Computed values

V3C (Pnma), (100) surface, 8.2 Å film
functional: DFT (r2SCAN)
avg. NN distance r_NN: 2.100 Å
film thickness t from the outermost nuclear positions: 7.276 Å
min. internuclear distance: 2.046 Å

BSe (boron monoselenide), neutral Se vacancy in a sheet, calculated in a cell of 36 atoms
functional: DFT (r2SCAN)
VBM depth below vacuum: 4.61 eV

(10-10)-oriented Ca2RhAl3 surface (P6_3/mmc, hexagonal), 14.4 Å thick film
functional: DFT-PBEsol
theoretical band gap: 0.00 eV

(0 0 1)-oriented CaIrGaAl surface (C2/m, monoclinic), 14.2 Å thick film
functional: DFT (r2SCAN)
electronic density of states near the Fermi level (within about 0.2 eV): 0.409 states/eV per atom

scheelite-type barium tungstate, W-site Fe, 1 of 4 replaced
functional: vdW-DF2
remark: doubtful: it includes the strain energy of another functional's geometry
energy of substitution: 6.01 eV

Li2CuAsS4 (I-42m, tetragonal), Li-site Zn, 1 of 8 replaced
functional: DFT (LDA)
theoretical largest gap near E_F: 0.613 eV
theoretical energy separation between the highest filled and lowest empty states: 0.000 eV

CsAgZrF6 (P312), neutral O interstitial, 27-atom cell
functional: DFT (LDA)
total magnetic moment per cell: 2 Bohr magnetons
maximum spin magnetic moment on a single atom: 0.618 Bohr magnetons

Y5Sb3 (P6_3/mcm, hexagonal), neutral Sb vacancy, calculated in a cell of 32 atoms
functional: hybrid DFT (HSE06)
electronic density of states near the Fermi level (within about 0.4 eV): 0.694 states/eV per atom

MgCdZnS3 (P63mc)
functional: hybrid DFT (HSE06)
theoretical lowest direct band-gap energy E_dir: 2.822 eV
directionally averaged hole effective mass (harmonic mean): 0.655 m_e

Ni2PTe2 (P63/mmc)
functional: r²SCAN-L
electronic density of states near the Fermi level (within about 0.4 eV): 0.552 states/eV per atom

Ta2NbAl2, (100) film, about 14 Å thick (on the ordered crystal's own axes), with Zn for the outermost Al
functional: DFT-PBEsol
avg. NN distance r_NN: 2.585 Å
thickness excluding van der Waals radii: 12.49 Å
shortest interatomic distance between a substituted site and the remainder of the film: 2.480 Å

MgTe (magnesium telluride) (P4_2/mnm, tetragonal), (1 0 0) facet, 7.8 Å thick film
functional: hybrid DFT (HSE06)
VBM depth below vacuum: 6.43 eV

(1 0 0)-oriented PdAl3 surface (Pnma, orthorhombic), 10.1 Å thick film
functional: DFT (r2SCAN)
remark: doubtful: the cells may differ in a second way, such as a distortion that only some of them made, so their differences needn't come from the stated change
vacuum work function: 4.45 eV

Cr4Al, (110) film, ~9 Å thick ({310} of the parent cubic lattice)
functional: hybrid DFT (HSE06)
vacuum work function: 3.92 eV

BaScAu (P4/nmm), (100) surface, 14.5 Å film
functional: BEEF-vdW
electronic density of states near the Fermi level (within about 0.2 eV): 1.514 states/eV per atom

ordered InAs0.75Sb0.25 (Pmm2, orthorhombic), As-site S (site 2 of 2), 1 of 12 replaced
functional: DFT (r2SCAN)
theoretical energy separation between the highest filled and lowest empty states: 0.000 eV

(1 0 0)-oriented Au3InGaSb surface (P2_1/m, monoclinic), 7.7 Å thick film
functional: rev-vdW-DF2
remark: doubtful
vacuum work function: 4.50 eV

AgBiF4 (P4/mmm, tetragonal)
functional: PET-MAD-S 1.6 (machine-learned potential)
lowest optical-branch frequency at the BZ center (negative for an imaginary mode): 68.79 cm^-1

Cd2ZnS2Te (P3m1), (11-20) surface, 8.3 Å film
functional: DFT (LDA)
EA: 4.10 eV

Ag2ZnIn (I4/mmm)
functional: BEEF-vdW
electronic density of states near the Fermi level (within about 0.4 eV): 0.302 states/eV per atom

ordered Sc0.25In0.5Ga0.25N (Cm, monoclinic), Sc-site Cd, 1 of 4 replaced
functional: r²SCAN+D3(BJ)
energy of substitution: 6.19 eV

LaPd2SbP (P4/nmm, tetragonal)
functional: r²SCAN+SOC
atomic volume: 20.5 Å3/atom

(1 0 0)-oriented Ni2SnSb surface (Pbcm, orthorhombic), 7.9 Å thick film
functional: r²SCAN+rVV10
vacuum work function: 4.70 eV

ordered SrMo1.5W0.5S6 (C2, monoclinic)
functional: DFT (r2SCAN)
D_calc: 4.010 g/cc
avg. NN distance r_NN: 2.393 Å
lattice parameter a: 14.00 Å
unit-cell edge length b: 10.76 Å
lattice parameter c: 5.934 Å
conventional unit-cell parameter β: 107.1 deg